Within BEEF-vdW + harmonic transition-state theory on rescaled rev-vdW-DF2 geometries and vibrations, outward diffusion of H at the Ru(10-10) surface (1.4 H atoms/nm², from its most stable site 2.15 to 4.3 Å deep to that up to 2.15 Å deep, no tunneling) is found to have a log10 of the rate constant in s⁻¹ (200 °C) of 5.1, a log10 of the rate constant in s⁻¹ (300 °C) of 6.5 and a log10 of the rate constant in s⁻¹ (400 °C) of 7.4.
Within transition-state theory on PBE0-D3(BJ) with Lindemann falloff, the gas-phase reaction Al(N(CH3)2)3 → AlH(N(CH3)2)2 + CH3NCH2 (remark: the same calculation in ωB97M-V missed its lab check on main-group rates; the saddle lies below the separated products) is found to have a log10 of the rate constant in s⁻¹ (300 °C, in 100 Pa of N2) of -2.2.
The reaction B-N + H2O → B-OH + H-N of one molecule with one B-N bond in amorphous SiBCN containing 8 atomic percent hydrogen (modeled as Si28B24N54C8H10) (at one 1.46 Å bond picked for a low transition state, with the attacked B bonded to 2 N and 1 C, and the leaving N to 1 B and 2 Si at angles of 109° and 114° to the bond) was studied in transition-state theory on r2SCAN+rVV10 (remark: not checked against measurements; the glass is a bond-switching model; this glass's gap and easiest reactions may be those of defects; the attacked bond doesn't fully break; no tunnelling or back reaction), where its log10 of the rate constant in s⁻¹ (once the molecule is beside the bond, 400 °C) equals 5.7, its log10 of the rate per bond in s⁻¹ (in equilibrium with the gas at 1 bar, 400 °C) equals 4.3, its log10 of the rate constant in s⁻¹ (once the molecule is beside the bond, 900 °C) equals 8.1 and its log10 of the rate per bond in s⁻¹ (in equilibrium with the gas at 1 bar, 900 °C) equals 4.7.
The reaction Si-O + HBr → Si-Br + H-O of one molecule with one Si-O bond in porous methylated silica glass (SiCOH) containing two CH3 groups per three Si (modeled by Si27C18O45H54) (at one 1.62 Å bond picked as typical, with the attacked Si bonded to 3 O and 1 C, and the leaving O to 2 Si at an angle of 141° to the bond) was studied in transition-state theory on r2SCAN+rVV10 (remark: not checked against measurements; the glass is a bond-switching model; may be several orders of magnitude too high; rough, as the saddle's unstable mode wasn't resolved; no tunnelling or back reaction), where its log10 of the rate constant in s⁻¹ (once the molecule is beside the bond, 25 °C) equals -13.8 and its log10 of the rate per bond in s⁻¹ (in equilibrium with the gas at 1 bar, 25 °C) equals -15.7.
Within BEEF-vdW + harmonic transition-state theory on rescaled rev-vdW-DF2 geometries and vibrations, outward diffusion of O at the Rh(111) surface (the most weakly bound atom of an adsorbed layer of 10.6 O atoms/nm² (6 per cell), with the others left on the surface, from its most stable site 2.15 to 4.3 Å deep to that up to 2.15 Å deep) (remark: not checked against measurements) is found to have a log10 of the rate constant in s⁻¹ (200 °C) of -1.2, a log10 of the rate constant in s⁻¹ (300 °C) of 1.3 and a log10 of the rate constant in s⁻¹ (400 °C) of 3.0.
The reaction Si-Si + NH3 → Si-NH2 + H-Si of one molecule with one Si-Si bond in a-SiC:H (42 at.% H, Si40C44H60) (at one 2.47 Å bond picked for a low transition state, with the attacked Si bonded to 3 C and 1 Si, and the leaving Si to 3 C and 1 Si at angles of 101°, 110° and 119° to the bond) was studied in transition-state theory on r2SCAN+rVV10 (remark: not checked against measurements; the glass is a bond-switching model; may be several orders of magnitude too high; no tunnelling or back reaction), where its log10 of the rate constant in s⁻¹ (once the molecule is beside the bond, 25 °C) equals 0.9 and its log10 of the rate per bond in s⁻¹ (in equilibrium with the gas at 1 bar, 25 °C) equals -21.7.
inward diffusion of O at the Al-terminated θ-CuAl2(001) surface (the most weakly bound atom of an adsorbed layer of 9.6 O atoms/nm² (7 per cell), with the others left on the surface, from its most stable site up to 2.15 Å deep to that 2.15 to 5 Å deep) was studied in RPBE + harmonic transition-state theory on rescaled rev-vdW-DF2 geometries and vibrations (remark: not checked against measurements; the layer reconstructs the surface, and other reconstructions may be lower; a host atom moved far off its site; a whole plane shifted sideways, so it may depend on the slab's size), where its log10 of the rate constant in s⁻¹ (200 °C) equals 1.3, its log10 of the rate constant in s⁻¹ (300 °C) equals 3.3 and its log10 of the rate constant in s⁻¹ (400 °C) equals 4.8.
Within rev-vdW-DF2 + harmonic transition-state theory, H diffusion toward the bulk at the Mo(110) surface (the most weakly bound atom of an adsorbed layer of 14.3 H atoms/nm² (8 per cell), with the others left on the surface, from its most stable site on the surface to that up to 2.15 Å deep, no tunneling) (remark: not checked against measurements; rough, as the saddle is mainly a motion of other atoms; the saddle leads to a state with another adatom moved) is found to have a log10 of the rate constant in s⁻¹ (200 °C) of 0.6, a log10 of the rate constant in s⁻¹ (300 °C) of 2.8 and a log10 of the rate constant in s⁻¹ (400 °C) of 4.4.